{"formula": "Ba₄Hf₃TiO₁₁", "sg": "P4mm", "xc": "MACE-MPA-0 (machine-learned potential)", "remark": "without LO-TO splitting", "maximum zone-center phonon frequency (no LO-TO splitting) [1/cm]": 734}
{"formula": "Au₂NiSn", "sg": "R3m", "xc": "HSE06", "remark": "without LO-TO splitting", "maximum zone-center phonon frequency (no LO-TO splitting) [1/cm]": 196}
{"formula": "Pt₈Pb", "sg": "I4/mmm", "xc": "SevenNet-l3i5 (machine-learned potential)", "remark": "without LO-TO splitting", "maximum zone-center phonon frequency (no LO-TO splitting) [1/cm]": 143}
{"formula": "Si₃As₄", "sg": "P4̄3m", "case": "uniaxial ε_[111] = -4.5%, ε_⊥ = 0", "xc": "r2SCAN", "remark": "without LO-TO splitting", "maximum zone-center phonon frequency (no LO-TO splitting) [1/cm]": 449}
{"formula": "Ge₅SnS₅Se", "sg": "Pm", "xc": "PET-OMat-S (machine-learned potential)", "remark": "without LO-TO splitting", "maximum zone-center phonon frequency (no LO-TO splitting) [1/cm]": 263}
{"formula": "Mn₃Cr₃Ge₂", "sg": "R32", "xc": "HSE06", "remark": "without LO-TO splitting", "maximum zone-center phonon frequency (no LO-TO splitting) [1/cm]": 336}
{"formula": "Hf2Fe2RhPdAl2", "sg": "P-4m2", "xc": "PET-OMat-S (machine-learned potential)", "remark": "without LO-TO splitting", "maximum zone-center phonon frequency (no LO-TO splitting) [1/cm]": 314}
{"formula": "Na3TaSeTe3", "sg": "R3m", "xc": "PBEsol", "remark": "without LO-TO splitting", "maximum zone-center phonon frequency (no LO-TO splitting) [1/cm]": 276}
{"formula": "MgRh₆Pt", "sg": "C2/m", "xc": "PET-OMat-S (machine-learned potential)", "remark": "without LO-TO splitting", "maximum zone-center phonon frequency (no LO-TO splitting) [1/cm]": 311}
{"formula": "ordered CuSn₁.₅Ge₀.₅Te₃", "sg": "C2/m", "xc": "PET-OMAD-S (machine-learned potential)", "remark": "without LO-TO splitting", "maximum zone-center phonon frequency (no LO-TO splitting) [1/cm]": 152}
{"formula": "ScNb₃Co₈", "sg": "R3m", "xc": "MACE-MPA-0 (machine-learned potential)", "remark": "without LO-TO splitting", "maximum zone-center phonon frequency (no LO-TO splitting) [1/cm]": 302}
{"formula": "Ir₇In", "sg": "Fm3̄m", "xc": "PET-OMAD-S (machine-learned potential)", "remark": "without LO-TO splitting", "maximum zone-center phonon frequency (no LO-TO splitting) [1/cm]": 232}
{"formula": "ordered Hf₀.₅Zr₀.₅STe", "case": "atomically thin sheet, ε_yy = +1.5%, other strain components zero, y in-plane and ⊥ shortest lattice vector", "xc": "r2SCAN", "remark": "doubtful: the k-mesh, or the interpolation on it, may be too coarse; without LO-TO splitting", "maximum zone-center phonon frequency (no LO-TO splitting) [1/cm]": 299}
{"formula": "Ti6CoS2", "sg": "P-62m", "xc": "SevenNet-l3i5 (machine-learned potential)", "remark": "without LO-TO splitting", "maximum zone-center phonon frequency (no LO-TO splitting) [1/cm]": 321}
{"formula": "MoAl₂", "sg": "I4/mmm", "xc": "PBEsol", "remark": "without LO-TO splitting", "maximum zone-center phonon frequency (no LO-TO splitting) [1/cm]": 316}
{"formula": "Nb₄W₂Mo₃", "sg": "P3̄m1", "xc": "PET-OMAD-S (machine-learned potential)", "remark": "without LO-TO splitting", "maximum zone-center phonon frequency (no LO-TO splitting) [1/cm]": 237}
{"formula": "Cu2CdSiSe4", "sg": "Ama2", "xc": "MACE-MPA-0 (machine-learned potential)", "remark": "without LO-TO splitting", "maximum zone-center phonon frequency (no LO-TO splitting) [1/cm]": 352}
{"formula": "C₁₁H₆ClO₃P", "sg": "P1̄", "case": "P = 3 GPa", "xc": "PET-MAD-S 1.6+D3(BJ) (machine-learned potential)", "remark": "without LO-TO splitting", "maximum zone-center phonon frequency (no LO-TO splitting) [1/cm]": 3284}
{"formula": "C6H2B2Cl2O4", "sg": "P-1", "xc": "HSE06+D3(BJ)", "remark": "without LO-TO splitting", "maximum zone-center phonon frequency (no LO-TO splitting) [1/cm]": 3268}
{"formula": "ordered TiSnS₃.₅Se₀.₅", "sg": "P3m1", "xc": "rVV10", "remark": "without LO-TO splitting", "maximum zone-center phonon frequency (no LO-TO splitting) [1/cm]": 345}
{"formula": "Sb₂Al₃PAs₄", "sg": "Imm2", "xc": "MACE-MPA-0 (machine-learned potential)", "remark": "without LO-TO splitting", "maximum zone-center phonon frequency (no LO-TO splitting) [1/cm]": 374}
{"formula": "C₅H₅N₃O", "sg": "P1̄", "case": "P = 4 GPa", "xc": "HSE06+D3(BJ)", "remark": "without LO-TO splitting", "maximum zone-center phonon frequency (no LO-TO splitting) [1/cm]": 3622}
{"formula": "Sr₂IrGe", "sg": "R3m", "xc": "LDA", "remark": "without LO-TO splitting", "maximum zone-center phonon frequency (no LO-TO splitting) [1/cm]": 238}
{"formula": "NaMg₂AlSe₄", "sg": "I4̄2m", "xc": "SG4", "remark": "without LO-TO splitting", "maximum zone-center phonon frequency (no LO-TO splitting) [1/cm]": 364}